Within r2SCAN, LaIr$_{2}$PdAl$_{4}$ [R-3m, #166] is found to have a plasma frequency of 4.22 eV, a rms Fermi velocity of 5.55 ×10⁵ m/s, a resistivity times mean free path of 17.8 ×10⁻¹⁶ Ω m², a lowest plasma frequency of 2.65 eV, a highest plasma frequency of 4.82 eV and a resistivity times mean free path along best axis of 14.8 ×10⁻¹⁶ Ω m².